DFT results

r2SCAN+rVV10//rev-vdW-DF2 gives Ru(CO)5 adsorbed on Ru(0001) precovered with 5.0 O per nm² (1.59 nm² cell) (remark: the same calculation in rev-vdW-DF2 missed its lab check on clean surfaces; a ligand is bound by another atom than usual; an adsorbed state may be short-lived; it may split as it lands) a change in adsorbate binding energy from the clean surface (positive = weakened, negative = strengthened) of 0.94 eV.